Computed values

## triclinic Ag2PbInF8 (#2)
hybrid DFT (HSE06) results
calculated Eg: 0.39 eV